Calculated properties

compound; symmetry; system; theory; remark; result
Cd₅S₃Se₂; Imm2; -; PBEsol+D3(BJ); -; calculated energy band gap 0.60 eV
Ti₅ZnGa₂; I4/mmm; (100) surface plane, 4.0 Å slab; HSE06; doubtful: it includes the strain energy of another functional's geometry; E_surf 1.72 J m-2